Computed values

Formula	Space group	Functional	Fermi-level DOS projected onto Y 4d orbitals (per eV per Y atom)	Fermi-level DOS projected onto Ir 5d orbitals (per eV per Ir atom)	Fermi-level DOS projected onto Al 3p orbitals (per eV per Al atom)	Fermi-level DOS projected onto Ge 4s orbitals (per eV per Ge atom)	Fermi-level DOS projected onto Ge 4p orbitals (per eV per Ge atom)
rhombohedral Al4IrYGe2	R-3m	r2SCAN	0.16	0.25	0.22	0.008	0.19